Simulation summary

[rev-vdW-DF2 on r²SCAN+rVV10 geometries] Al3O3N glass, one H2O molecule, guest in the most stable position of one cell, its centre 1.6 Å from the nearest atom of the empty glass, nearest guest–host pair H–O at 1.52 Å (remark: not checked against measurements; a learned potential made the glass; bonds of the glass change; for the intact gas, which may also react with the glass): incorporation energy relative to the isolated gas species (negative if bound) = 0.33 eV
[r²SCAN on r²SCAN+rVV10 geometries] amorphous carbon-doped silicon oxide (SiCOH) with a methyl/Si molar ratio of one third (represented by Si30C10O55H30), one He atom, guest in the most stable position of one cell, its centre 3.09 Å from the nearest atom of the empty glass, nearest guest–host pair He–H at 3.10 Å (remark: not checked against measurements; the glass is a bond-switching model): incorporation energy relative to the isolated gas species (negative if bound) = 0.00 eV
[PBEsol on rescaled r²SCAN geometries] AlNi (Pm-3m, no. 221), one P atom captured by the Ni monovacancy, P adjacent to 8 Al and 6 Ni, including the cost of creating the Ni vacancy, relative to gas-phase P2 and pure nickel (remark: not checked against measurements): E_sol (no ZPE) = 0.82 eV, energy of dissolution (r2SCAN ZPVE included) = 0.84 eV
[HSE06 on r²SCAN geometries] Ru dissolved interstitially in amorphous silicon nitride SiN:H with 20% H, total charge +4, E_F halfway between the band edges, sample mean over cells with the metal at each cell's lowest-energy site (remark: not checked against measurements; the glass is a bond-switching model; charge or spin leaves the guest in some cells; an electronic state is unsure): solution energy relative to an isolated Ru atom = 3.46 eV
[PBEsol on rescaled r²SCAN geometries] Hf (P63/mmc, no. 194), nitrogen interstitial (N_i), ground-state site, N–Hf coordination number 6, nitrogen uptake from NH3 with H2 evolution (remark: the same calculation in r2SCAN missed its lab check on heats of solution): E_sol (no ZPE) = -2.90 eV, energy of dissolution (r2SCAN ZPVE included) = -3.32 eV
[DD-PBE0 on r²SCAN geometries] added Ru atom in a-La2O3, total charge +2, E_F halfway between the band edges, sample mean over cells with the metal at each cell's lowest-energy site (remark: not checked against measurements; a learned potential made the glass; the glass settled further in some cells): solution energy relative to an isolated Ru atom = -4.90 eV
[r²SCAN on r²SCAN+rVV10 geometries] densified a-SiO2, one Ne atom, guest in the most stable position of one cell, its centre 2.63 Å from the nearest atom of the empty glass, nearest guest–host pair Ne–O at 2.71 Å (remark: not checked against measurements; the glass is a bond-switching model): incorporation energy relative to the isolated gas species (negative if bound) = 0.05 eV
[optB86b-vdW on r²SCAN geometries] TaC (Fm-3m, no. 225), silver dopant on a carbon site (Ag_C) (remark: not checked against measurements): heat of solution of silver (references: bulk Ag, diamond-phase carbon) = 5.80 eV